Simulation summary

DFT-PBEsol predicts that Zr6MoWN12 in Cm has an average electron effective mass of 0.88 m0. DFT-PBEsol predicts that BaSiO$_{3}$ in R$\bar{3}$m, No. 166 (-0.75% isotropic strain within the (0001) plane) has an average electron effective mass of 0.42 m0. DFT-r2SCAN gives BaAl2S4 in I422 an average electron effective mass of 0.64 m0. DFT-r2SCAN predicts that wolframite-type ScTaO4 in P2/c (+2.4% uniaxial strain along [010], other dimensions held) (remark: doubtful) has an average electron effective mass of 1.60 m0. revTPSS gives Hg2CrAl3O8 in R-3m an average electron effective mass of 0.22 m0. DFT-PBEsol gives ordered KTa$_{0.5}$Nb$_{0.5}$O$_{3}$ in R3m, No. 160 an average electron effective mass of 0.49 m0. optB88-vdW predicts that Ag$_{2}$MgI$_{4}$ in Cmmm, No. 65 has an average electron effective mass of 0.26 m0. DFT-r2SCAN gives RbKNaSb in P-6m2 an average electron effective mass of 0.16 m0. rVV10 predicts that C$_{7}$H$_{3}$ClN$_{2}$O$_{2}$ in P$\bar{1}$, No. 2 (P = 3 GPa) (remark: doubtful) has an average electron effective mass of 7.18 m0. TASK predicts that C$_{9}$H$_{11}$NS$_{3}$ in P1, No. 1 (remark: doubtful) has an average electron effective mass of 4.06 m0. SCAN gives Mg$_{2}$CuAlS$_{4}$ in I$\bar{4}$2m, No. 121 an average electron effective mass of 0.25 m0. r2SCAN+rVV10 gives Ge2SeTe in P21/m an average electron effective mass of 0.22 m0. DFT-HSE06 predicts that Ag2HfSeO6 in Fm-3m (on the lattice of Ag2HfTeO6) has an average electron effective mass of 0.30 m0. rVV10 gives C$_{14}$H$_{8}$Se$_{2}$ in Pbca, No. 61 (P = 1 GPa) an average electron effective mass of 1.93 m0. DFT-r2SCAN predicts that MgAgCl$_{3}$ in R$\bar{3}$, No. 148 has an average electron effective mass of 0.36 m0. DFT-r2SCAN gives NaAlO$_{2}$ in P6$_{3}$/mmc, No. 194 an average electron effective mass of 0.41 m0. DFT-PBEsol predicts that LaY$_{3}$Ge$_{2}$Mo$_{2}$O$_{16}$ in C2, No. 5 (+3% isotropic strain within the (010) plane) (remark: doubtful) has an average electron effective mass of 2.45 m0. HISS gives C$_{6}$H$_{8}$N$_{2}$O$_{2}$Te in P2$_{1}$/c, No. 14 an average electron effective mass of 1.42 m0. LAK predicts that Cs2CuRhF6 in Fm-3m has an average electron effective mass of 1.38 m0. rVV10 predicts that C9H6AuClN3PS3 in P-1 (at 6 GPa) (remark: doubtful: the cell isn't fully relaxed) has an average electron effective mass of 3.41 m0. rVV10 predicts that C$_{7}$H$_{3}$F$_{2}$N in P2$_{1}$/m, No. 11 (P = 2 GPa) has an average electron effective mass of 2.04 m0. DFT-r2SCAN gives cubic perovskite KMnCl$_{3}$ (-1% isotropic strain within the (111) plane) (remark: doubtful) an average electron effective mass of 2.97 m0. DFT-r2SCAN gives SrTa$_{2}$O$_{6}$ in P4/mmm, No. 123 (remark: doubtful) an average electron effective mass of 0.43 m0. DFT-PBEsol predicts that ScGa$_{2}$YN$_{4}$ in Pmm2, No. 25 has an average electron effective mass of 0.26 m0.